Simulation summary

monoclinic ordered SbGaSe1.5Te1.5 (No. 10) by r2SCAN+D3(BJ) -> min. Ga–1NN distance 2.538 Å, distance from Ga to its farthest first-shell neighbor 2.987 Å
monoclinic ordered ZrIrAl1.5Ga0.5 (No. 8) by DFT-r2SCAN -> min. Ga–1NN distance 2.552 Å, distance from Ga to its farthest first-shell neighbor 3.198 Å